When CdMg2Zn2S2Te3 (Cm) is calculated with r2SCAN+rVV10, the mixing energy relative to CdZn₄S₂Te₃ and CdMg₄S₂Te₃ in the Cm structure is 28.11 meV per atom.